{"formula": "OH-terminated amorphous Al2O3 (7.2 OH nm⁻²)", "case": "butyl(dimethylamino)dimethylsilane adsorbed, supercell area of 2.22 nm²", "xc": "transition-state theory on ωB97M-V//r2SCAN+rVV10", "remark": "not checked against measurements; one patch of a glass that a learned potential made; the slab has a lower form", "Arrhenius parameter E_a of molecular desorption at 250 °C [eV]": 1.41, "log10 of the molecular desorption rate constant in s⁻¹ at 150 °C": 4.2, "log10 of the molecular desorption rate constant in s⁻¹ at 250 °C": 7.4, "log10 of the molecular desorption rate constant in s⁻¹ at 350 °C": 9.6, "log10 of the molecular desorption rate constant in s⁻¹ at 450 °C": 11.1}